Computed values

1. gas-phase dissociative ionization e⁻ + Mo(CO)3(PMe3) → Mo(CO)2(PMe3) + CO⁺ + 2 e⁻: B2GP-PLYP-D3(BJ)//ωB97X-D3(BJ) (remark: not checked against measurements) thermochemical onset at 0 K 15.97 eV
2. (2×1)-reconstructed Si(100) surface with each dimer atom capped by one H, C atom (in C8H11O2Si; bonded to H and 2 C; one of 5 alike) of the adsorbed product of the step Si-H* + SiPh(OMe)3 → Si-SiPh(OMe)2* + MeOH, coverage 0.85 × 10¹⁴ cm⁻²: HSE06 ΔSCF on r2SCAN+rVV10 geometries (remark: not checked against measurements; the product may have lower forms; less sure, as electrons probably drifted into a level that the hole pulls down) core-level C 1s binding-energy shift (relative to C bonded to H and 2 C in gaseous SiPh(OMe)3, 1.39 and 1.40 Å from its heavy neighbours) -0.80 eV
3. initially bare Pt(111), after adsorbing 22.5 H per nm², removal of one surface atom as PtH3(g), 0.80 nm² cell: rev-vdW-DF2//r2SCAN+rVV10 (remark: not checked against measurements; a rebuilt layer, which a real surface needn't reach; an upper bound) energy of removal at the most favourable site found, using surface ligands where any are needed 3.66 eV
4. amorphous Al$_2$O$_3$ surface bearing 7.2 OH groups per nm², reaction O-H* + butanal → O-(butanal·H)*, 10 Pa gas pressure, 1.11 nm² cell: transition-state theory on ωB97M-V//r2SCAN+rVV10 (remark: r2SCAN+rVV10 missed its lab check on sticking probabilities; includes a surface proton's move; one patch of a glass that a learned potential made; other bonds change too; the slab has a lower form; with estimated vibrations) log10 of the rate constant from the adsorbed state in s⁻¹ at 250 °C 0.8
5. In-Ga-Zn oxide (amorphous, 2:2:1 metal atomic ratio), O atom (bonded to 2 In, 1 Ga and 1 Zn; 3.96 Å from the defect) at interstitial H (charge -1; as H on metal; nearest metals Ga at 1.7 Å, Zn at 1.8 Å, Zn at 2.7 Å, Ga at 3.0 Å and Ga at 3.1 Å): LAK on r2SCAN geometries (remark: such values missed their lab check; a learned potential made the glass; usually not the lowest form at this charge) electric quadrupole coupling constant C_Q of the O-17 nucleus 1.30 MHz
6. zinc-blende aluminum arsenide (space group F-43m, cubic), O$_\text{As}$, charge state -1, off-center O, free-carrier scattering neglected: r2SCAN + T-matrix and Boltzmann transport (remark: this method missed its lab check on dopants that give free carriers; the defect's scattering is probably a little low) defect density required to reduce the lattice thermal conductivity by 10% at 300 K 2.7e+18 cm⁻³, defect density required to reduce the lattice thermal conductivity by 50% at 300 K 3.4e+19 cm⁻³
7. In-Ga-Zn oxide (amorphous, 1:4:1 metal atomic ratio), Ga atom (neighbours O at 1.88, 1.92, 1.93, 1.95 and 1.97 Å; nearest metal Ga at 2.93 Å; 2.12 Å from the defect) at an O vacancy (charge +2; the missing O was bonded to 3 Ga; nearest metals Ga at 1.8 Å, Ga at 2.1 Å, Ga at 2.3 Å, In at 2.8 Å and Ga at 3.3 Å): LAK on r2SCAN geometries (remark: such values missed their lab check; a learned potential made the glass; includes a lasting rearrangement of the glass) ⁷¹Ga C_Q -14.6 MHz, quadrupolar asymmetry parameter η$_Q$ 0.75
8. W(110) with 0.9 Cl per nm² on its terrace, etch step *WCl + *Cl → WCl2(g) (the W is an adatom, and takes Cl from the terrace), 1.13 nm² cell: r2SCAN+rVV10 (remark: not checked against measurements) reaction energy to the adsorbed products, before desorption 0.02 eV